Simulation summary

Zn₂BeS₂Te (010) (Imm2) (7.8 Å thick film) was studied in PBEsol, where its electron affinity (EA) equals 3.24 eV.
Within r²SCAN, cubic RbBH₄ (001) (F4̄3m) (13.9 Å thick film) is found to have an electron affinity (EA) of 0.48 eV.
Within PBE0@PBE, the (112̄0) face of gold silver iodide (AuAgI₂) (R3m) (6.8 Å thick film) (remark: doubtful: the cells may differ in a second way, such as a distortion that only some of them made, so their differences needn't come from the stated change) is found to have an electron affinity (EA) of 3.35 eV.
Within PBE+D3(BJ), AlInNSb (112̄0) (R3m) (3.9 Å thick film) is found to have an electron affinity (EA) of 3.73 eV.
Within HSE06@PBE, ordered CdSe₀.₅Te₀.₅ (112̄0) (P3m1) (4.5 Å thick film) is found to have an electron affinity (EA) of 3.38 eV.
Within HSE06@PBE, the (100) face of zirconium oxide (ZrO₂) (P4₂/nmc) (9.0 Å thick film) is found to have an electron affinity (EA) of 1.38 eV. In the lab, ZrO2 (phase not stated) shows an electron affinity of 2.5 eV.
Within PBE, ordered Ga₀.₅Al₀.₅BN₂ (010) (Cm) (5.7 Å thick film) is found to have an electron affinity (EA) of 2.88 eV.
Within r2SCAN+D3(BJ), a sheet of CdCl2 (P-4m2) (3 layers) is found to have an electron affinity (EA) of 4.41 eV.
wurtzite MgTe (112̄0) (6.9 Å thick film) was studied in r2SCAN+D4, where its electron affinity (EA) equals 2.76 eV.
A slab model of the (112̄0) surface of ordered Cd₀.₅Zn₀.₅O (ca. 8 Å thick, in the ordered crystal's own setting, outermost Cd sites occupied by Hg) was studied in r²SCAN, where its electron affinity (EA) equals 4.91 eV.
Within HSE06@PBE, a sheet of Ga2SeS (P3m1) (1 layer) (remark: doubtful) is found to have an electron affinity (EA) of 3.61 eV.
Within LDA, the (11-20) surface of CuGaS2 (P3m1) (3.7 Å film) is found to have an electron affinity (EA) of 3.81 eV.
Within PBE, the (010) surface of InGaAlP3 (Imm2) (4.0 Å film) is found to have an electron affinity (EA) of 3.83 eV.
Within r2SCAN+rVV10, a sheet of skippenite (Bi2Se2Te) (R-3m) (3 layers) is found to have an electron affinity (EA) of 4.79 eV.
Within r²SCAN, the (001) face of wulfenite (MoPbO₄) (I4₁/a) (9.0 Å thick film) is found to have an electron affinity (EA) of 4.35 eV.
Within LDA, a slab model of the (110) surface of Si₂N₂O (thickness ~14 Å, P replacing the outermost N atoms) is found to have an electron affinity (EA) of 4.11 eV.
In₃P₂As (010) (Imm2) (6.3 Å thick film) was studied in LDA, where its electron affinity (EA) equals 4.80 eV.
Within HSE06@PBE, ordered PbSe₀.₈Te₀.₂ (100) (C2/m) (12.6 Å thick film) is found to have an electron affinity (EA) of 3.80 eV.
The (100) face of magnesium mercury telluride (MgHg₂Te₃) (I4̄m2) (4.6 Å thick film) was studied in HSE06@PBE, where its electron affinity (EA) equals 3.53 eV.
Within r2SCAN+rVV10, a two-dimensional crystal of Ga₂InSe₂S (Cm) (2-layer slab) (remark: doubtful) is found to have an electron affinity (EA) of 4.02 eV.
Within LDA, the (11-20) surface of Al2O3 (R3m) (4.5 Å film) is found to have an electron affinity (EA) of 3.73 eV. Experiment gives Al2O3 (phase not stated) an electron affinity of 1 eV.
Within LAK, the (11-20) surface of Al2PSb (R3m) (12.4 Å film) is found to have an electron affinity (EA) of 4.02 eV.
A two-dimensional crystal of ordered Hf₀.₅Zr₀.₅Se₀.₅S₂.₅ (Pm) (thickness 1 layer) was studied in HSE06@PBE (remark: doubtful: the step to a band edge, which was taken from another method's bands, may not hold here), where its electron affinity (EA) equals 4.30 eV.
Within PBEsol, the (100) surface of InGa2P2As (Imm2) (4.0 Å film) is found to have an electron affinity (EA) of 3.67 eV.